{"formula": "KOsBeH7", "sg": "P63mc", "xc": "DFT-r2SCAN", "density ρ [g/cm³]": 3.65, "signed distance to the hull of all other phases (positive above) [meV atom⁻¹]": 86, "cohesive energy of the solid [eV per atom]": 3.01}
{"formula": "CuHfO6Y2", "sg": "No. 14", "xc": "DFT-r2SCAN", "density ρ [g/cm³]": 7.02, "signed distance to the hull of all other phases (positive above) [meV atom⁻¹]": 40, "cohesive energy of the solid [eV per atom]": 6.77}
{"formula": "YFeOs", "sg": "P4122", "xc": "DFT-r2SCAN", "density ρ [g/cm³]": 10.68, "signed distance to the hull of all other phases (positive above) [meV atom⁻¹]": -39, "cohesive energy of the solid [eV per atom]": 5.88, "electronic density of states at the Fermi level N(E_F) [per eV per atom]": 0.54}
{"formula": "Au2SbSe3", "sg": "C2/m", "case": "no spin", "xc": "r²SCAN+rVV10", "density ρ [g/cm³]": 8.00, "cohesive energy of the solid [eV per atom]": 3.18, "electronic density of states at the Fermi level N(E_F) [per eV per atom]": 0.151}
{"formula": "CoGa3Li2Pt6", "sg": "No. 139", "xc": "DFT-r2SCAN", "density ρ [g/cm³]": 14.60, "signed distance to the hull of all other phases (positive above) [meV atom⁻¹]": 4, "cohesive energy of the solid [eV per atom]": 4.88, "electronic density of states at the Fermi level N(E_F) [per eV per atom]": 0.18}
{"formula": "L21 CoCu2Sn", "xc": "DFT-r2SCAN", "density ρ [g/cm³]": 8.99, "signed distance to the hull of all other phases (positive above) [meV atom⁻¹]": 182, "cohesive energy of the solid [eV per atom]": 3.76, "electronic density of states at the Fermi level N(E_F) [per eV per atom]": 0.24}
{"formula": "ScTi3Sb4", "sg": "R3", "xc": "r²SCAN+rVV10", "density ρ [g/cm³]": 6.92, "signed distance to the hull of all other phases (positive above) [meV atom⁻¹]": 98, "cohesive energy of the solid [eV per atom]": 4.39, "electronic density of states at the Fermi level N(E_F) [per eV per atom]": 0.55}
{"formula": "GeSi2Te5", "sg": "No. 14", "xc": "r²SCAN+rVV10", "density ρ [g/cm³]": 4.80, "signed distance to the hull of all other phases (positive above) [meV atom⁻¹]": 21, "cohesive energy of the solid [eV per atom]": 3.33}
{"formula": "Br3Mg2PSn", "sg": "No. 164", "xc": "r²SCAN+rVV10", "density ρ [g/cm³]": 4.15, "signed distance to the hull of all other phases (positive above) [meV atom⁻¹]": 33, "cohesive energy of the solid [eV per atom]": 3.34, "electronic density of states at the Fermi level N(E_F) [per eV per atom]": 0.07}
{"formula": "Ga4O3", "sg": "No. 61", "xc": "DFT-r2SCAN", "density ρ [g/cm³]": 5.16, "signed distance to the hull of all other phases (positive above) [meV atom⁻¹]": 53, "cohesive energy of the solid [eV per atom]": 4.30, "electronic density of states at the Fermi level N(E_F) [per eV per atom]": 0.03}
{"formula": "CuO6Sc3", "sg": "No. 148", "xc": "DFT-r2SCAN", "density ρ [g/cm³]": 4.32, "signed distance to the hull of all other phases (positive above) [meV atom⁻¹]": 40, "cohesive energy of the solid [eV per atom]": 6.31}
{"formula": "kaliochalcite (Cu2H3KO10S2)", "xc": "DFT-r2SCAN", "density ρ [g/cm³]": 3.44, "signed distance to the hull of all other phases (positive above) [meV atom⁻¹]": -12, "cohesive energy of the solid [eV per atom]": 4.12}